Simulation summary

crystal, space group, case, functional, remark, electron band mass [mₑ], experimental value
ordered Ba0.5Sr0.5ZrO3, Imm2, "+2% uniaxial strain along [100], other dimensions held", AM05, -, 0.66, -
SnPbCd2Br4I4, P-1, +2.25% biaxial strain in the (100) plane, DFT-LDA, -, 0.34, -
S, C2/c, +1.5% shear strain between [010] and [001], DFT (r2SCAN), -, 0.54, -
2H-WSe2, -, +3.38% shear strain between [11-20] and [1-100], rev-vdW-DF2, doubtful, 0.49, -
BaHfS3, R-3, -, TASK, -, 1.18, -
BaSrAgAs, F-43m, -, DFT (r2SCAN), -, 0.14, -
Ba3ZrHf2O9, P4/mmm, at 3 GPa, DFT (r2SCAN), -, 0.53, -
C24H16, P2_1, at 4 GPa, DFT-LDA, -, 1.68, -
LiTaRuSi, F-43m, -, DFT (PBEsol), -, 0.34, -
BeZnSe2, Pmc2_1, -, DFT-LDA, -, 0.16, -
Ba2TlNbO6, R-3, -0.8% uniaxial strain along [0001], DFT (r2SCAN), -, 0.35, -
ordered Ge0.5Sn0.5Se0.75Te0.25, Amm2, -, rVV10, -, 0.26, -
Cs2TaSBr5, I4mm, -, DFT (PBEsol), doubtful, 1.19, -
MgBe2Zn2S5, R3m, -3% biaxial strain in the (10-10) plane, GAM, doubtful, 0.31, -
Ba2BiTaO6, C2/m, +3% biaxial strain in the (010) plane, HLE16, doubtful, 0.63, -
Cd6S4SeTe, Cm, -, DFT-LDA, doubtful: the gap is so narrow that the bands may be inverted, 0.07, -
WS2, P-6m2, -, r2SCAN+D3(BJ), -, 0.64, -
Ca4N2HCl, R-3m, -, MGGAC, -, 0.86, -
Cs6H4ClF, C2/m, -, r2SCAN+D3(BJ), -, 0.60, -
W3Se2Te4, P3m1, -, DFT-LDA, -, 0.45, -
10H-SiC, P3m1, -, DFT (PBEsol), -, 0.48, "SiC (α, wurtzite, P63mc): electron mass 0.6 m_e"
Mg4ZnCdO6, C2, "+2% uniaxial strain along [010], other dimensions held", DFT (PBEsol), -, 0.27, -
Al2SSe2, I4_1md, -1.2% uniaxial strain along [110], DFT (PBEsol), -, 0.38, -
ordered AgAl0.25Ga0.75Te2, C2, -, PBEsol+D3, -, 0.05, -
C2N2O6S2, C2/c, at 6 GPa, HSE12s, -, 2.65, -
CuAl3P2S2, P-4m2, -, DFT (r2SCAN), doubtful, 0.41, -
ordered In0.75Al0.25P0.5Sb0.5, Cm, -, DFT (r2SCAN), -, 0.07, -
C5H10N2Te2, C2/c, at 4 GPa, rVV10, -, 1.19, -
orthorhombic WSnO4, -, -, DFT (PBEsol), -, 1.65, -
SnZnSSe, P3m1, +2% biaxial strain in the (0001) plane, TASK, -, 0.55, -
CdSiP2 chalcopyrite, -, "+1.5% biaxial strain in the (001) plane, other dimensions held", hybrid DFT (HSE06), -, 0.34, -
BaMgLa2O5, Immm, -, TASK, -, 0.89, -